| formula | symmetry | theory | remark | result |
|---|---|---|---|---|
| LiSrAlN$_{2}$ | P2/m, #10 | HSEsol | - | calculated band gap 2.11 eV |
| low-temperature Ni$_{3}$Sn$_{2}$ | - | HSE06 | - | calculated band gap 0.00 eV |
| LaCuS$_{2}$ (011) | P2$_{1}$/c, #14 | r²SCAN | - | γ$_{surf}$ 0.55 J/m^2 |
| Cu$_{2}$Si$_{2}$O$_{5}$ | I422, #97 | r²SCAN+U+rVV10 | - | magnetization M 0.00 μ_B/atom |
| Mg22Ti6O27 | Cmmm | r²SCAN | - | bulk elastic modulus 176 GPa |
| Ti$_{6}$AlSnO (001) | Pmn2$_{1}$, #31 | r²SCAN | - | γ$_{surf}$ 1.71 J/m^2 |
| molybdenum dinitride (311) | Fd$\bar{3}$m, #227 | r²SCAN+rVV10 | - | γ$_{surf}$ 0.80 J/m^2 |
| Zr$_{2}$NiSi$_{4}$SbTe | P4/nmm, #129 | r²SCAN | - | formation energy per atom -0.64 eV per atom |
| LaInTi2Sb2O12 | P2/c | G0W0 with the Bethe-Salpeter equation (from r²SCAN) | estimated for the indirect exciton, with the direct one at 4.43 eV | calculated optical band gap (G0W0-BSE) 4.35 eV |
| Na$_{2}$Ti$_{5}$O$_{10}$ | Cmcm, #63 | r²SCAN | - | ρ$_{calc}$ 3.43 g/cm3; formation energy ΔE$_{cp}$ relative to the most competing phases 61 meV atom⁻¹; cohesive energy (E$_{coh}$) 6.20 eV per atom; N(E$_{F}$) 0.23 per eV per atom |
| LiSrSc$_{2}$Zn$_{6}$ | R3m, #160 | r²SCAN+rVV10 | - | magnetization M 0.00 μ_B/atom |
| Li$_{2}$MgC$_{3}$ | P$\bar{4}$n2, #118 | r²SCAN | - | ε$_{elec}$ from r2SCAN 5.58 |
| MgNiSiO$_{4}$ | P4$_{1}$22, #91 | r²SCAN+U | - | magnetization M 0.00 μ_B/atom |
| Hf$_{2}$O(AsO$_{4}$)$_{2}$ | Cmce, #64 | r²SCAN | - | modulus of rigidity 60 GPa; Young's modulus (Y) 158 GPa |
| Rh2Ir7HgSn8Bi2 | R-3m | r²SCAN | - | volume per atom 20.8 A^3/atom |
| Th$_{2}$Te$_{3}$ | I4/mmm, #139 | rev-vdW-DF2 | - | magnetization M 0.00 μ_B/atom |